Calculated properties

Compound & Symmetry & Case & Method & Bulk modulus B [GPa] \\
\hline
monoclinic Co1 Rh1 Se4 V1 & Cm & - & PET-OMat-S (machine-learned potential) & 81 \\
cubic Ir7 Zr1 & Fm-3m & - & r2SCAN & 331 \\
tetragonal Mo13 Ta1 Ti2 & P4/mmm & - & PBEsol & 253 \\
tetragonal Nb3 Ta1 Ti4 & P4/mmm & at the lattice parameters of Nb3TaMo4 & PBEsol & 164 \\